PBEsol run on rutile-based superlattice of TiO2 and SiO2 layered parallel to the (110) plane, 1 and 3 cation planes in turn, stress-free, space group Pmm2, the ideal rutile cell's axes a ≤ b (remark: the same calculation in PBEsol on the r2SCAN+rVV10 structure missed its lab check; its symmetry isn't settled) finished: a-axis high-frequency permittivity ε∞ = 4.35, ε^∞_bb = 4.35, electronic (ion-clamped) permittivity along c = 4.89
HISS + transition-state theory with r2SCAN prefactors run on O-site vacancy in amorphous quaternary In–Ga–Zn–O, In:Ga:Zn = 4:1:1, sample #7, 174 atoms (remark: a learned potential made the glass; not checked against measurements) finished: effective activation energy of defect diffusion, charge state +2, 100 to 400 °C = 1.70 eV, Arrhenius pre-exponential of the diffusivity as log10(D0 in cm²/s), q = +2, T = 100–400 °C = -1.7
HSE06-D3(BJ)//r2SCAN+rVV10 run on ScF3(100), fivefold site, reaction Sc* + 3 F* + 2 SiCl4(g) → Sc vacancy + ScFCl2(g) + 2 SiFCl3(g) at a top Sc atom (originally bonded to 5 F), 1.62 nm^2 surface supercell (remark: r2SCAN+rVV10 missed its lab check on which materials etch; the vacancy's form may be peculiar to r2SCAN+rVV10) finished: overall reaction energy per atom removed = 5.09 eV
rev-vdW-DF2 run on I atom transfer from adsorbed SiI3N(CH3)2 to the Si-terminated Mo3Si(110) surface, leaving SiI2N(CH3)2* (remark: not checked against measurements; an adsorbate has partly split) finished: ΔrE for separately adsorbed species = -1.47 eV
PBEsol ΔSCF on r2SCAN+rVV10 geometries run on amorphous SiO2 bearing 4.1 OH groups per square nanometer, Xe atom (in FXe; bonded to F, and to O of the surface) of reacted XeF2 (split into FXe (on O) and F (on Si)), adsorbed at a surface density of 0.69 × 10¹⁴ per cm² (remark: not checked against measurements; one small patch, and a learned potential made the glass; the surface is metastable, as it has a lower form; other products may be lower; less sure, as electrons probably drifted into a level that the hole pulls down) finished: xenon 3d5/2 core-electron binding energy shift (ΔCEBE) from Xe bonded to 2 F in gaseous XeF2 = -1.42 eV
r2SCAN-D4//ωB97X-D3(BJ) run on dissociative electron attachment to gas-phase CrO2Cl2 yielding CrO2Cl⁻ + Cl (remark: not checked against measurements; the double hybrid and the other functionals disagree) finished: thermodynamic threshold energy at 0 K = 0.29 eV
r2SCAN+rVV10 run on RuCp2 adsorbed on amorphous Si3N4 with 4.3 NH2 and 4.3 NH per nm², adsorbed as the whole molecule, 0.86 per square nanometre (remark: one small patch, and a learned potential made the glass; the surface is metastable, as it has a lower form) finished: minimum non-bonding separation of adsorbate Ru from surface H = 2.93 Å, largest Ru-C bond length change upon adsorption = 0.011 Å
HSE06 (partly with r2SCAN force constants) + T-matrix and Boltzmann transport run on wurtzite gallium mononitride (space group No. 186), substitutional K on the Ga site (K_{Ga}), direction-averaged, q = -2, n_def = 1e20 cm⁻³, carrier-phonon scattering not included (remark: the same calculation in r2SCAN missed its lab check on dopants that give free carriers) finished: lattice thermal conductivity at 300 K with defect scattering from the mass difference only = 193 W/m·K
r2SCAN run on an O vacancy in amorphous In-Ga-Zn oxide (In:Ga:Zn = 1:3:6), 154-atom sample no. 6 (remark: a learned potential made the glass; not checked against measurements; corrected for the glass's own relaxation) finished: minimax barrier for long-range diffusion starting at the lowest-energy site, charge state +2 = 1.40 eV
transition-state theory on r2SCAN+rVV10 run on bare W(110) surface, reaction Hf(NMe2)4 → C8H23HfN4* + H* (by C-H scission; Hf(NMe2)4 = tetrakis(dimethylamido)hafnium) at a full inhibitor layer of pyridine (bound by pyridine → C5H4N* + ½ H2; 4.7 per nm²), surface cell area 1.48 nm², p = 10 Pa (remark: not checked against measurements; assumes that the H is carried off; the inhibitors move aside, over an unknown barrier; with estimated vibrations) finished: log10 of the net turnover frequency in s⁻¹ at 150 °C, neglecting competing reactions = -23.1, log10 of the net turnover frequency in s⁻¹ at 250 °C, neglecting competing reactions = -20.0, log10 of the net turnover frequency in s⁻¹ at 350 °C, neglecting competing reactions = -17.9
r2SCAN+rVV10 run on clean NiSi(010) slab (Miller indices referred to the Pnma cell with b shortest), C atom (in C4H10AlO; bonded to 3 H and Al) of reacted AlMe2(OiPr) (split into C4H10AlO (on Ni and Si) and CH3 (on Si)), adsorbed at a surface density of 0.44 × 10¹⁴ per cm² (remark: the thin slab distorts; the surface is metastable, as it has a lower form; other products may be lower) finished: C-H bond distance = 1.09 Å, C-Al bond distance = 1.97 Å, height z (z = 0 at the top heavy atom of the adsorbate-free surface) = 3.3 Å
r2SCAN+rVV10 run on amorphous Al2O3 surface bearing 7.2 OH groups per nm², reaction O-H* + MoOCl4 → O-MoOCl3* + HCl at a full inhibitor layer of acetic acid (bound by AcOH + OH* → C2H3O2* + H2O; 5.4 per nm²), less one molecule per cell,, simulation cell cross-section 1.11 nm² (remark: a surface atom is drawn up, over an unknown barrier; an unconfirmed saddle; one patch of a glass that a learned potential made; the reference layer relaxed to a lower form; the slab has a lower form) finished: Bader charge on the reacting O atom in the transition state = -1.16 e, Bader charge on the reacting H atom in the transition state = 0.51 e, Bader charge on the reacting Mo atom in the transition state = 2.52 e, Bader charge on the reacting Cl atom in the transition state = -0.60 e
r2SCAN+rVV10 run on bare Pt(111) surface, HfCl4 adsorbed, simulation cell cross-section 1.07 nm² (remark: its electronic state is in doubt) finished: Δμ per cell on adsorption (positive for positive end outward) = -0.03 e Å, work-function shift on adsorption = 0.05 eV, zero-point energy correction to the adsorption energy = 0.02 eV, harmonic ΔS of adsorption at 250 °C and 1 bar = -176 J/(mol K)
r2SCAN run on a-In-Zn-O (cation ratio In:Zn = 1:2), O atom (bonded to 3 In and 1 Zn at 2.13 to 2.21 Å), defect-free, melt-quenched sample 1 (remark: such values missed their lab check; a learned potential made the glass) finished: C_Q (e²qQ/h) of ¹⁷O = 2.38 MHz, asymmetry parameter of the nuclear quadrupole interaction = 0.09
HSE06 on r2SCAN geometries run on a-InGaZnO4 (cooling rate 270 K/ps), O atom (bonded to 1 In, 1 Ga and 1 Zn; 3.73 Å from the defect) at an O vacancy holding two H (charge 0; as two H on metals; the missing O was bonded to 2 Ga and 1 Zn; nearest metals Zn at 1.8 Å, Ga at 2.0 Å, Ga at 2.2 Å, In at 3.6 Å and Zn at 3.7 Å) (remark: such values missed their lab check; a learned potential made the glass; includes a lasting rearrangement of the glass) finished: C_Q (e²qQ/h) of ¹⁷O = 5.29 MHz
scalar-relativistic PBE0 run on isolated neutral Mg–Cu diatomic system, lowest state found, referenced to the free atoms (remark: not checked against measurements) finished: potential energy of interaction with the atoms 1.6 Å apart = 3.792 eV, potential energy of interaction with the atoms 1.8 Å apart = 1.156 eV, potential energy of interaction with the atoms 2 Å apart = -0.125 eV, potential energy of interaction with the atoms 2.2 Å apart = -0.692 eV